First-principles data

crystal  space group  method  n-type DOS effective mass [m0]  CB effective density of states at room temperature [cm⁻³]  gap to the next-higher conduction band [eV]  effective mass (holes) [m0]  hole density-of-states effective mass [m0]  NV (300 K) [cm⁻³]
BaNdSn2S6  No. 26  r²SCAN  0.31  4.4e+18  0.35  4.9  3.9  2e+20